{"formula": "SiCl2I2(a) → SiCl2I(a) + I(a) on CoSi2(110)-Co/Si", "xc": "RPBE//rev-vdW-DF2", "remark": "not checked against measurements", "ΔE_rxn (species adsorbed separately) [eV]": -1.25}
{"formula": "reaction AlI* → Al* + I* on Al/Co-terminated CoAl(110) precovered with 5.5 P per nm²", "case": "slab cell with a surface area of 0.91 nm²", "xc": "r2SCAN+rVV10//rev-vdW-DF2", "remark": "this method puts whole depositions too far uphill; the energy of spin polarization is rev-vdW-DF2's; the program warned about an electronic state; the slab's lower magnetic state isn't used", "ΔE_rxn (species adsorbed separately) [eV]": 0.75}
{"formula": "the reaction AlCl2* + CuI* → AlCl2I* + Cu* on Al/Cu-terminated θ-CuAl2(101)", "xc": "r2SCAN+rVV10//rev-vdW-DF2", "remark": "this method puts whole depositions too far uphill", "ΔE_rxn (species adsorbed separately) [eV]": 0.06}
{"formula": "Si3H8(ads) → SiH3SiHSiH3(ads) + H(ads) on TiSi2(111) (C54 phase, Si termination, I precoverage 5.9 nm⁻²)", "case": "slab cell with a surface area of 1.36 nm²", "xc": "rev-vdW-DF2", "remark": "not checked against measurements; it may split as it lands; the surface itself rearranges; the layer rearranges into a higher form than its reference, and a lower one may exist; the layer has a lower arrangement that the search missed", "ΔE_rxn (species adsorbed separately) [eV]": -0.04}
{"formula": "*Al(CH3)Cl2 → *Al(CH3)Cl + *Cl over Rh(100)", "xc": "RPBE//rev-vdW-DF2", "remark": "this method puts whole depositions too far uphill", "ΔE_rxn (species adsorbed separately) [eV]": -0.23}
{"formula": "the reaction Si2H6* + Cl* → SiH3SiH2* + HCl* on Ni/Si-terminated NiSi(111) precovered with 6.9 Cl per nm²", "case": "1.16 nm² cell", "xc": "rev-vdW-DF2", "remark": "not checked against measurements; the layer rearranges into a higher form than its reference, and a lower one may exist", "ΔE_rxn (species adsorbed separately) [eV]": 0.16}
{"formula": "reaction ZrCpCl3* → ZrCl3* + (Cp)* on Al-terminated D023-ZrAl3(110)", "xc": "RPBE//rev-vdW-DF2", "remark": "this method puts whole depositions too far uphill", "ΔE_rxn (species adsorbed separately) [eV]": 0.33}
{"formula": "reaction HfH(NH2)CpCl2* → HfH(NH2)Cl2* + (Cp)* on Hf/N-terminated HfN(100)", "xc": "optB88-vdW//rev-vdW-DF2", "remark": "this method puts whole depositions too far uphill", "ΔE_rxn (species adsorbed separately) [eV]": -0.31}
{"formula": "the reaction cyclo[CH(SiH)CHCHCHCH]* → cyclo[CH(Si)CHCHCHCH]* + H* on Si-terminated HfSi(210) (axes b < c < a)", "xc": "RPBE//rev-vdW-DF2", "remark": "not checked against measurements", "ΔE_rxn (species adsorbed separately) [eV]": 0.40}
{"formula": "hydroxylated (-111) surface of monoclinic HfO2, bearing 2.3 terminal and 2.3 bridging OH groups per square nanometre", "case": "reaction O-H* + WF6 → O-WF5* + HF (first ligand exchange), in-plane supercell area 1.31 nm²", "xc": "RPBE//r2SCAN+rVV10", "remark": "not checked against measurements; a surface atom is also pulled from its site; other bonds change too", "energy of reaction between isolated reactants and isolated products [eV]": -0.65}
{"formula": "*SiF4 → *SiF3 + *F over Ir(100)", "xc": "optB88-vdW//rev-vdW-DF2", "remark": "not checked against measurements", "ΔE_rxn (species adsorbed separately) [eV]": 0.17}
{"formula": "*HCOOH → *HCOO + *H on Mo(321) predosed with fluorine to 10.8 atoms nm⁻²", "case": "slab cell with a surface area of 1.11 nm²", "xc": "r2SCAN+rVV10//rev-vdW-DF2", "remark": "not checked against measurements", "ΔE_rxn (species adsorbed separately) [eV]": -0.68}